Simulation summary

According to r²SCAN, AgBiP2S6 (space group P21) (remark: without LO-TO splitting) has a highest-frequency Γ mode without LO–TO splitting of 623 1/cm. At the r²SCAN+rVV10 level, AsNiSc (space group F-43m) (remark: without LO-TO splitting) shows a highest-frequency Γ mode without LO–TO splitting of 272 1/cm. According to r²SCAN, O5Sr3 (space group C2/m) (remark: without LO-TO splitting) has a highest-frequency Γ mode without LO–TO splitting of 958 1/cm. At the r²SCAN+rVV10 level, AuCsSe2 (space group C2/c) (remark: without LO-TO splitting) shows a highest-frequency Γ mode without LO–TO splitting of 265 1/cm. At the r²SCAN level, Mg2N3Nb (space group P-1) (remark: without LO-TO splitting) shows a highest-frequency Γ mode without LO–TO splitting of 728 1/cm. According to r²SCAN, RuTeTi (space group F-43m) (remark: without LO-TO splitting) has a highest-frequency Γ mode without LO–TO splitting of 232 1/cm. At the r²SCAN level, cubic F6MgZr (remark: without LO-TO splitting) shows a highest-frequency Γ mode without LO–TO splitting of 657 1/cm. At the r²SCAN level, RbVMoO6 (space group Cc) (remark: without LO-TO splitting) shows a highest-frequency Γ mode without LO–TO splitting of 941 1/cm. At the r²SCAN+rVV10 level, BiPoI (space group P3m1) (remark: without LO-TO splitting) shows a highest-frequency Γ mode without LO–TO splitting of 136 1/cm. At the r²SCAN level, CsHgScSe3 (space group Cmcm) (remark: without LO-TO splitting) shows a highest-frequency Γ mode without LO–TO splitting of 241 1/cm. According to r²SCAN, SrBi2Al2O7 (space group C2/m) (remark: without LO-TO splitting) has a highest-frequency Γ mode without LO–TO splitting of 740 1/cm. At the r²SCAN+rVV10 level, cubic BaCl2 (remark: without LO-TO splitting) shows a highest-frequency Γ mode without LO–TO splitting of 170 1/cm. According to r²SCAN, F6GaNaRb2 (space group Fm-3m) (remark: without LO-TO splitting) has a highest-frequency Γ mode without LO–TO splitting of 531 1/cm. According to PBEsol, NaLi2BN2 (space group I4/mmm) (remark: without LO-TO splitting) has a highest-frequency Γ mode without LO–TO splitting of 1709 1/cm. At the r²SCAN+rVV10 level, Li2Si6O13 (space group Ccc2) (remark: without LO-TO splitting) shows a highest-frequency Γ mode without LO–TO splitting of 1258 1/cm. At the r²SCAN+rVV10 level, Hf3N4 (space group R-3m) (remark: without LO-TO splitting) shows a highest-frequency Γ mode without LO–TO splitting of 729 1/cm. At the r²SCAN level, KO4Re (space group I41/amd) (remark: without LO-TO splitting) shows a highest-frequency Γ mode without LO–TO splitting of 1009 1/cm. According to HSE06, H4Na2O6 (space group C2/m) (remark: without LO-TO splitting) has a highest-frequency Γ mode without LO–TO splitting of 2765 1/cm. According to r²SCAN, BMgNaO3 (space group C2/m) (remark: without LO-TO splitting) has a highest-frequency Γ mode without LO–TO splitting of 1270 1/cm. According to r²SCAN, NpO6Rb2Sc (space group Fm-3m) (remark: without LO-TO splitting) has a highest-frequency Γ mode without LO–TO splitting of 758 1/cm. At the HSE06 level, BiKNb2O7 (space group P1) (remark: without LO-TO splitting) shows a highest-frequency Γ mode without LO–TO splitting of 984 1/cm. According to HSE06, CCaS3 (space group R-3c) (remark: without LO-TO splitting) has a highest-frequency Γ mode without LO–TO splitting of 949 1/cm. According to r²SCAN, K2O6ReSc (space group P4mm) (remark: without LO-TO splitting) has a highest-frequency Γ mode without LO–TO splitting of 882 1/cm. At the r²SCAN level, O2RbSc (space group P63/mmc) (remark: without LO-TO splitting) shows a highest-frequency Γ mode without LO–TO splitting of 601 1/cm.